crystal, space group, method, net magnetic moment μ [μ_B/atom]
O7Sc2Ti2, "C2/m, No. 12", r²SCANh, 0.00
Bi2Ga2Te5, "P-3m1, No. 164", r²SCAN+rVV10, 0.00